First-principles data

Al substituting for Si (site 3 of 3) in TaSiC2 (P3m1) (1 in 9) was studied in GGA-PBEsol, where its substitution energy equals -0.26 eV.
In1 N2 Sc1(110) (P4/mmm, tetragonal) (9.1 Å thick layer) was studied in GGA-PBE (remark: doubtful: the gap is so narrow that the bands may be crossed or inverted), where its calculated band gap equals 0.14 eV.
A neutral Si vacancy (site 10 of 13) in GeSi13 (R3m) (42-atom cell) was studied in GGA-PBE (remark: doubtful), where its net spin moment of the cell equals 0.117 μB and its largest spin moment on one atom equals 0.013 μB.
Within GGA-PBE, the (11-20) surface of Al3NPAs (P3m1) (3.7 Å film) (remark: doubtful: it includes the strain energy of another functional's geometry) is found to have a surface energy of 0.32 J/m².
Ge2 Si1 Sn1 (P-4m2, tetragonal) was studied in GFN1-xTB (tight binding), where its volume equals 25.2 Å³ per atom.
A free-standing 2D crystal of scandium trichloride (ScCl3) (R-3, rhombohedral) (2L) was studied in r2SCAN+D3(BJ) (remark: doubtful), where its hole mass (harmonic mean over directions) equals 1.267 m_e.
Within GGA-PBEsol, Ge1 O4 Sn1 (Pnc2, orthorhombic) is found to have a mean distance from Ge to its 6 nearest neighbours of 1.933 Å.
When AlPO4 (berlinite, P3121) is measured, the density is 2.618 g/cm³ (calculated from X-ray cell). aluminium orthophosphate (AlPO4) (I-4, tetragonal) was studied in GGA-PBEsol, where its lattice constant a equals 5.022 Å, its lattice constant c equals 7.427 Å, its density equals 2.162 g/cm³, its mean distance to the nearest neighbour equals 1.579 Å and its shortest distance between two atoms equals 1.543 Å.
Within GGA-PBE, Cl substituting for Te in Te (P3121) (1 in 27) is found to have a lattice constant a of 4.600 Å, a lattice constant c of 5.781 Å, a mean distance from the doped site to its 2 nearest neighbours of 2.922 Å and a change in volume per atom of -0.866 %.
Experimentally, the (110) surface of AlSb (F-43m) has an electron affinity of 3.65 eV (single crystal, (110) face, photoelectric threshold minus gap). zinc-blende aluminium antimonide(110) (4.4 Å thick layer) was studied in GGA-PBEsol, where its electron affinity equals 3.77 eV.
Within PW91, Al1 B1 N2(010) (Pmc21, orthorhombic) (15.0 Å thick layer) is found to have an electron affinity of 3.21 eV.
A sheet of W2MoS5Se was studied in GGA-PBEsol (remark: doubtful), where its ionization energy equals 5.86 eV.
Within HSE06@PBE, Ge2 Si3(001) (C2/m, monoclinic) (H-terminated 5.3 Å slab) is found to have a calculated smallest direct gap of 3.068 eV.
The (100) surface of CoNi2Si6 (Immm) (3.8 Å film) was studied in r²SCAN (remark: doubtful), where its density of states within about 0.2 eV of the Fermi level equals 0.290 states/eV per atom.
A free-standing 2D crystal of Bi1 Sb1 Te3 (P21/m, monoclinic) (1L nanosheet) was studied in HSE06@PBE, where its electron affinity equals 4.03 eV.
Cs2SnICl5 (I4mm) was studied in PET-OMat-S (machine-learned potential), where its formation energy equals -1.60 eV per atom.
Within MACE-MPA-0 (machine-learned potential), Co1 Fe3(010) (Cmmm, orthorhombic) (4.0 Å thick layer) is found to have a surface energy of 2.27 J/m².
A neutral copper interstitial (Cu_i) in Br2 P1 Rb1 Ti1 (P-6m2, hexagonal) (supercell of 35 atoms) was studied in DFT-LDA, where its density of states within about 0.4 eV of the Fermi level equals 0.322 states/eV per atom.
Within GGA-PBE, the (110) surface of Ti2AgCu (P4mm) (4.5 Å film) is found to have a density of states within about 0.2 eV of the Fermi level of 1.310 states/eV per atom.
Cd1 Mg1 O2 (P4/mmm, tetragonal) was studied in SevenNet-l3i5 (machine-learned potential), where its volume equals 12.0 Å³ per atom.
Within GGA-PBEsol, a neutral copper monovacancy (V_Cu) in Al3 Co1 Cu1 Ir1 (P4mm, tetragonal) (supercell of 24 atoms) (remark: doubtful) is found to have a net spin moment of the cell of 1.32 μB.
Within GGA-PBEsol, oxygen at the nitrogen position (O_N) (next to 1 Hf and 3 Si) in Ge1 Hf1 N8 Si4 (F-43m, cubic) (6.25% O substitution) is found to have a lattice constant a of 8.091 Å, a mean distance from the doped site to its 4 nearest neighbours of 1.967 Å and a change in volume per atom of 0.847 %.
Ni1 Pt1(11-20) (R-3m, rhombohedral) (9.4 Å thick layer) was studied in GGA-PBEsol, where its magnetic moment equals 0.54 μB per atom.
Within GGA-PBEsol, iron at the palladium position (Fe_Pd) in O3 Pd1 Sr2 (Immm, orthorhombic) (1/5 substitution) (remark: doubtful) is found to have a substitution energy of -1.63 eV.
Within DFT-LDA, a (100) film of NaFeAs (about 14 Å thick (on the ordered crystal's own axes)) (remark: doubtful) is found to have a density of states within about 0.2 eV of the Fermi level of 0.830 states/eV per atom.
Within HSE, a (11-20)-oriented surface of bismuth monophosphide (BiP) (R3m, rhombohedral) (12.2 Å thick layer) is found to have an electron affinity of 4.32 eV.
Within GGA-PBEsol, a free-standing 2D crystal of Ge1 S2 Se4 Sn3 Te2 is found to have a density of states within about 0.4 eV of the Fermi level of 0.234 states/eV per atom.
Mg1 O2 Zn1(11-20) (P3m1, trigonal) (6.5 Å thick layer) was studied in BLYP, where its electron affinity equals 3.23 eV.
Within GGA-PBE, a neutral Ge vacancy (site 2 of 6) in Ge6Si (C2/m) (56-atom cell, Ge-rich) (remark: doubtful) is found to have a formation energy of 1.99 eV.
Si3Ge5 (P-43m) was studied in GFN1-xTB (tight binding), where its volume equals 23.4 Å³ per atom.
PbCl2-type barium dibromide(001) (9.9 Å thick layer) was studied in PBE0@PBE, where its calculated band gap equals 6.43 eV.
In2 Zn1 (I4/mcm, tetragonal) was studied in PET-OMat-S (machine-learned potential), where its elastic constant C11 equals 43.65 GPa, its elastic constant C12 equals 29.57 GPa, its elastic constant C13 equals 35.17 GPa, its elastic constant C33 equals 61.30 GPa and its elastic constant C44 equals 4.63 GPa.